Computed values

B5PN2Sb2 [I-4m2] | DFT-HSE06 (remark: doubtful: it includes the strain energy of another functional's geometry) | E_f: 0.39 eV atom⁻¹
Tl2VSCl5 [I4mm] | DFT-PBEsol | hole effective mass m_h* harmonically averaged over directions: 0.606 m_0
YHfFe2CGe2 [Cm], at 2.5 GPa | DFT-r2SCAN | DOS within ~0.2 eV of E_F: 0.455 states/eV per atom
Sr2NiO4 [Fd-3m] | DFT-PBEsol | E_f: -1.59 eV atom⁻¹
Cs2SiH6 [Fm-3m], under uniaxial strain of +2% in the [001] direction | DFT-PBEsol (remark: doubtful) | hole effective mass m_h* harmonically averaged over directions: 1.686 m_0
PbSnZnSe3 [I4mm], at p = 2 GPa | DFT-HSE06 | average volume per atom: 25.1 A^3/atom
Ta2Al3 [I4/mmm] | DFT (LDA) | DOS within ~0.2 eV of E_F: 0.754 states/eV per atom
TiIr2Al5 [I4/mmm] | DFT-PBEsol | DOS within ~0.2 eV of E_F: 0.412 states/eV per atom | Voigt–Reuss–Hill shear modulus: 93.88 GPa | E_VRH: 232.4 GPa | C11: 269.6 GPa | C12: 103.4 GPa | C13: 93.27 GPa